Simulation summary

[LAK on r2SCAN geometries] amorphous InGaZnO4 with a low mass density of 4.75 g cm⁻³, Ga atom (bonded to 4 O; 3.65 Å from the defect) at interstitial H (charge -1; as H on metal; nearest metals In at 1.8 Å, Ga at 2.7 Å, Zn at 2.8 Å, Ga at 3.1 Å and In at 3.3 Å) (remark: such values missed their lab check; a learned potential made the glass; usually not the lowest form at this charge): quadrupole interaction constant C_Q of the ⁷¹Ga nucleus = 24.9 MHz